First-principles data

With PBEsol, we obtain for MnS (I-4m2) (-2% biaxial strain in the (001) plane) a magnetization M of 0.00 μB/atom.